Calculated properties

With AM05, we obtain for the (001) surface of Mg3MoN4 (C2/m, No. 12) (12.1 Å slab) an electron affinity of 1.97 eV.
With HSEsol, we obtain for the (11-20) surface of LiBaP (P6_3/mmc, No. 194) (6.7 Å slab) a computed smallest direct gap of 0.845 eV.
Calculations on Pb substituting for W in D019 WCo3 (P63/mmc) (1 in 6) with r2SCAN+rVV10 yield a density of states within about 0.4 eV of the Fermi level of 0.726 states/eV per atom, a spin polarisation near the Fermi level of -24.00 %, a net spin moment of the cell of 9.437 μB and a largest spin moment on one atom of 0.764 μB.
Calculations on Sc3MnNi6Cu6 (R3) with r²SCAN yield a volume of 13.1 Å³ per atom.